First-principles data

Within RPBE at r2SCAN's lattice, the Al–H complex (Al(Zr)–H(i)) in baddeleyite (zirconia) (defect charge -2, C1 point symmetry) is found to have a minimum H-Zr bond distance at the defect in the 72-site cell with one k-point of 1.969 angstrom and a mean Al–O distance over 4 neighbors of the defect Al atom in a 72-site cell with one k-point of 1.913 angstrom.
H interstitial in 10:1:1 (In:Ga:Zn) amorphous In-Ga-Zn oxide (N = 177 atoms, sample 6, E_F − E_CBM = 0, with respect to ½H2) was studied in DFT-r2SCAN (remark: a learned potential made the glass; the activation energy is too high, to judge by measurements), where its sum of the lowest formation energy and the long-range migration barrier, charge +1 equals -0.34 eV.